DFT results

Compound	System	Functional	Eckart κ(T) for the highest transition state at T = 100 °C	Eckart κ(T) for the highest transition state at T = 200 °C	Eckart κ(T) for the highest transition state at T = 300 °C	Eckart κ(T) for the highest transition state at T = 400 °C
gas-phase abstraction Ir(EtCp)(chd) + CH3 → Ir(cyclo[C(CH2CH2)CHCHCHCH])(chd) + CH4	chd: 1,3-cyclohexadiene	ωB97M-V//ωB97X-D3(BJ)	16	4.8	2.8	2.1